MnFeCo6Si8 (space group R3) by PET-OMat-S (machine-learned potential) -> Debye temperature from elastic constants 627.6 K
In3Al3As5P (space group #8) by HSE06@PBE -> calculated E_gap 1.40 eV